Formula  System  Functional  Remark  ¹⁷⁷Hf Fermi contact hyperfine interaction [MHz]  ¹⁷⁷Hf anisotropic hyperfine parameter b (A∥ = a + 2b) [MHz]
monoclinic HfO₂  Fᵢ-Nb_{Hf} pair, charge -2, spin 1, about C1 symmetry, nucleus: Hf with 7 O at 2.00 to 2.32 Å, 3.8 Å from the atom with the most spin  r²SCAN on HSE06 geometries  hardly checked against measurements for such a metal; the isotropic part lacks core polarization  4.74  0.31